First-principles data

Formula; System; Method; Remark; Result
shorted capacitor of tetragonal (P42/nmc) ZrO2 (100) between RuAl(110) electrodes; 8 cation planes thick, clamped to the polar phase's lattice, pseudocubic indices, fourfold axis in the plane along the polar phase's long axis, CsCl-type RuAl strained to fit the film, abrupt single-domain model; PBEsol on r2SCAN+rVV10 geometries; not checked against measurements; "energy difference ΔE with respect to the equivalent polar-film capacitor 29 meV per formula unit; interfacial and field component of the energy relative to the capacitor with a polar film -0.07 J m⁻²"
TaN(111)/t-ZrO₂(100)/TaN(111) capacitor (P42/nmc film, Ta-terminated electrodes) under short-circuit boundary conditions; single-domain abrupt model, 8 cation planes, clamped to the polar phase's lattice, pseudocubic indices, fourfold axis in-plane along the polar phase's long axis, rock-salt TaN strained to the film; LDA on r2SCAN+rVV10 geometries; "not checked against measurements; an electrode reconstructed; an electrode reconstructed in the reference capacitor"; energy difference ΔE with respect to the equivalent polar-film capacitor -4 meV per formula unit